Formula; Symmetry; System; Method; Result; measured
Mn2GeO5; Cmc2_1; -; PBE+U; "lattice constant a 14.31 Å; lattice constant b 4.842 Å; lattice constant c 5.045 Å"; -
YInSc5N7; Cm; +2% biaxial strain in the (001) plane; GGA-PBEsol; volume 12.1 Å³ per atom; -
zinc-blende GaSb; F-43m; -; GGA-PBE; bulk modulus 46 GPa; bulk modulus 57 GPa (zincblende)
Ta3Nb3Br16; Cm; -0.5% biaxial strain in the (001) plane; SevenNet-l3i5+D3(BJ) (machine-learned potential); volume 25.3 Å³ per atom; -
TiVMoN3; P3m1; at 3 GPa; r²SCAN; density of states within about 0.2 eV of the Fermi level 0.492 states/eV per atom; -
NaAg2; Fd-3m; -; DFT-LDA; bulk modulus 67 GPa; -
CsBi2; Fd-3m; -; r2SCAN+D3(BJ); bulk modulus 33 GPa; -
AlGaSb2; P3m1; -; PET-MAD-S 1.6 (machine-learned potential); volume 29.2 Å³ per atom; -